Simulation summary

Cu2SnS2Se (110) (Cmc21), film 5.8 angstroms in thickness; N12-SX; calculated smallest direct gap: 1.649 eV
Ba4Mg4As3PO2 (Amm2); DFT (r2SCAN); volume: 23.3 Å³/atom
D024 TiPd3 (P63/mmc), niobium-on-titanium substitution (Nb_Ti) (site 1 of 2), 1 out of 12; hybrid DFT (HSE06); density of states within about 0.4 eV of the Fermi level: 0.307 states/eV per atom
Rb2SrSn2Se4 (C2/m); r2SCAN+D3(BJ)-ATM; electron effective mass: 0.34 m_e
Ag2Zn3Ga2 (100) (C2/m), film 17.3 angstroms in thickness; DFT (r2SCAN); work function: 4.31 eV
Y4Ni2SnGe4 (P-1), arsenic-on-germanium substitution (As_Ge) (8-fold site), 1 out of 12; DFT (r2SCAN); lattice constant a: 4.218 Å; lattice constant b: 7.130 Å; lattice constant c: 8.005 Å; mean distance from the doped site to its 2 nearest neighbours: 2.486 Å; change in volume per atom: -0.017 %
TaCu (110) (P4/nmm), film 7.9 angstroms in thickness; vdW-DF3-opt1; density of states within about 0.2 eV of the Fermi level: 0.852 states/eV per atom
ZrTiPd6 (P63/mmc); DFT-PBEsol; elastic constant C33: 350.8 GPa; elastic constant C44: 77.77 GPa; highest zone-centre vibration of the computed cell: 224.8 cm⁻¹; energy of mixing from TiPd3 and ZrPd3 in the P63/mmc structure: 9.696 meV/atom; Poisson's ratio (Hill average): 0.301; longitudinal speed of sound in a polycrystal: 5.505 km/s
Zr2Ta6Rh (Immm); hybrid DFT (HSE06); density of states within about 0.4 eV of the Fermi level: 0.867 states/eV per atom; energy of mixing from Zr8Rh and Ta8Rh in the I4/mmm structure: 120.2 meV/atom
ZrNi2In5 (C2/m); DFT (LDA); density of states within about 0.4 eV of the Fermi level: 0.379 states/eV per atom
Y2PtIn (P4/mmm); HISS; calculated band gap: 0.00 eV
Cd3HgS3Se (Cm), (010) surface, 8.4 Å film; hybrid DFT (HSE06); mean distance to the nearest neighbour: 2.502 Å; distance between the film's outermost nuclei: 7.008 Å; shortest distance between two atoms: 2.446 Å
AgFeS2 (I-42d), neutral S-on-Ag antisite, 40-atom cell, from the pure elements; hybrid DFT (HSE06); formation energy: 2.19 eV
fergusonite LaNbO4 (C2/c), Ir substituting for Nb, 1 in 4; r2SCAN+D3(BJ); net spin moment of the cell: 2 μB
YCo3 (C2/m); DFT-PBEsol; lattice constant a: 8.475 Å; lattice constant b: 4.893 Å; lattice constant c: 8.491 Å
LaRuIn4, slab cut parallel to the (001) plane, thickness: approx. 15 Å, indexing: ordered cell, substitution: Al for outermost In; optB88-vdW; calculated band gap: 0.00 eV